Calculated properties

α-quartz GeO2 [P3121], F on O's site next to Y on Ge's site, in its lowest form at each charge
functional: HSE06 hybrid DFT
remark: not checked against measurements
lowest principal value of the force dipole tensor at defect charge q = 0 (positive when it dilates the crystal): 2.1 eV
intermediate eigenvalue of the elastic dipole tensor in charge state 0 (positive for lattice expansion): 5.9 eV
P_1 in the 0 charge state (elastic dipole principal values ordered P_1 ≥ P_2 ≥ P_3, positive for dilatation of the crystal): 8.7 eV

m-hafnium oxide, defect pair of a H interstitial and a Nb substitutional on Hf, most stable geometry for each charge state
functional: DD-r2SCAN
remark: not checked against measurements
lowest principal value of the force dipole tensor at defect charge q = 0 (positive when it dilates the crystal): -3.8 eV
intermediate eigenvalue of the elastic dipole tensor in charge state 0 (positive for lattice expansion): -1.5 eV
P_1 in the 0 charge state (elastic dipole principal values ordered P_1 ≥ P_2 ≥ P_3, positive for dilatation of the crystal): 0.7 eV

orthorhombic molybdenum mononitride [Pnma], Zn diffusing interstitially, axes b < c < a
functional: RPBE on r2SCAN geometries
remark: not checked against measurements; the perfect host can distort, which makes this less sure
migration barrier E_m (∥ [010]): 1.75 eV
activation energy for migration within the (100) plane: 1.82 eV
barrier to long-range 3D migration: 2.55 eV
formation energy of the highest transition state for Zn migration, referenced to bulk Zn: 8.79 eV

Ti2N [P42/mnm], interstitial Br, another low site, Br takes a site of N and pushes that atom out, Br next to 6 Ti, host N displaced off the lattice sites, 0.04 Å from the nearest ideal N site
functional: r2SCAN meta-GGA
energy quantum of the softest of the three localised bromine vibrations with the host held fixed: 31 meV
energy quantum of the second-highest of the three localised bromine vibrations with the host held fixed: 36 meV
highest vibrational mode energy ħω of Br (host atoms fixed): 37 meV

wurtzite aluminum nitride, defect pair of an Al vacancy and a Ga substitutional on Al, μ_tot(q = -2) = 1 μB, μ_tot(q = -3) = 0 μB, q = -2 in a metastable atomic configuration
functional: DD-r2SCAN
configuration-coordinate difference ΔQ between the q = -2 and q = -3 equilibrium geometries: 1.63 amu^½ Å
peak atomic displacement for the -2/-3 charge-state pair: 0.14 angstrom

the aqueous cleavage of the Si-Si bond of Si(OH)2-Si on an edge of a ten-atom cage cut from silicon and capped with H, as on a (100) face (a cluster model of silicon) by water (helped by H3PO4), 3 further explicit waters, etchant at 1 mol/L, associative path
functional: ωB97M-V/C-PCM//B3LYP-D4
remark: this method missed its lab check
ΔG_PC relative to isolated reactants (T = 25 °C): -65.5 kJ/mol

amorphous In-Ga-Zn oxide (In:Ga:Zn = 5:1:6), O atom (neighbours Zn at 2.15 Å (which has 4 O), In at 2.15 Å (6 O), In at 2.17 Å (5 O), In at 2.31 Å (3 O), Zn at 2.39 Å (5 O); 4.4 Å from the defect) at an O vacancy holding one H (charge 0; as H on metal; the missing O was bonded to 1 In, 1 Ga and 1 Zn; nearest metals Ga at 2.0 Å, In at 2.1 Å, Zn at 2.5 Å, Zn at 3.3 Å and Zn at 3.7 Å)
functional: LAK on r2SCAN geometries
remark: a learned potential made the glass; it may ionize in a larger cell; this form is never the stable one in HSE06
l = 0 component of the spin population in the atom's PAW augmentation sphere: 0.005 electrons
p component of the local spin magnetization in the PAW sphere: 0.060 electrons

Ga-Zn-O in the amorphous phase (Ga:Zn at. ratio 1:5), O atom (neighbours Zn at 1.92 Å (which has 4 O), Zn at 1.93 Å (4 O), Zn at 2.00 Å (4 O), Zn at 2.03 Å (3 O); 6.33 Å from the defect) at an O vacancy holding one H (charge 0; as H on metal; the missing O was bonded to 2 Ga and 1 Zn; nearest metals Ga at 1.9 Å, Ga at 2.1 Å, Zn at 2.5 Å, Zn at 2.8 Å and Zn at 2.8 Å)
functional: r2SCAN meta-GGA
remark: a learned potential made the glass; it may ionize in a larger cell; this form is never the stable one in HSE06
l = 0 component of the spin population in the atom's PAW augmentation sphere: 0.008 electrons
p component of the local spin magnetization in the PAW sphere: 0.039 electrons